SrCaScCuO6 in No. 216 was studied in MS2 (remark: doubtful: it includes the strain energy of another functional's geometry), where its mixing enthalpy with respect to Fm-3m Sr2ScCuO6 and Fm-3m Ca2ScCuO6 equals 3.009 meV per atom.